When hydrogen interstitial defect in a-In-Mg-O, In/Mg = 5/1 (structure 2, 145 atoms per cell, EF = EC, μ = ½E(H2)) is calculated with HSE06 (relaxed in HSE06) (remark: a learned potential made the glass; not checked against measurements), the formation energy at the most stable site (charge +1) is -1.51 eV and the formation energy at the most stable site (charge -1, counting only the hydride at -1) is 0.90 eV.
We ran r2SCAN on HSE06 geometries on C on the O site adjacent to Lu on the Hf site in monoclinic hafnium oxide (charge 0, spin 1/2, on the O site with 3 Hf at a mean 2.08 Å, about C1 symmetry, nucleus: Hf with 7 O at 2.04 to 2.24 Å, 3.14 Å from the atom with the most spin) (remark: the isotropic part lacks core polarization) and found that its isotropic ¹⁷⁷Hf hyperfine coupling a is 24.7 MHz and its axial ¹⁷⁷Hf hyperfine coupling b (A∥ = a + 2b) is 1.58 MHz.
We ran HSE06-D3(BJ)//r2SCAN+rVV10 on the reaction Zr* + 4 F* + 3 Hacnac(g) → Zr vacancy + ZrF(acnac)3(g) + 3 HF(g) (acnac = 4-iminopent-2-en-2-olate) at a top Zr atom (originally bonded to 6 F; already out on the surface, 6.4 Å from its lattice site) on fluorinated (-111) facet of m-ZrO2 carrying 18.0 F per square nanometre (reconstructed surface, 1.33 nm² cell) (remark: r2SCAN+rVV10 missed its lab check on which materials etch; the last uptake includes an O atom's return to its site; the surface has many rebuilt forms, and lower ones may exist; the surface is metastable, as it has a lower form) and found that its overall reaction energy per atom removed is 2.87 eV.
We ran PBE0-D3(BJ)//ωB97X-D3(BJ) on the gas-phase dissociative electron attachment e⁻ + NbPhF4 → NbF4⁻ + Ph (remark: not checked against measurements) and found that its thermochemical threshold energy at 0 K is 1.38 eV.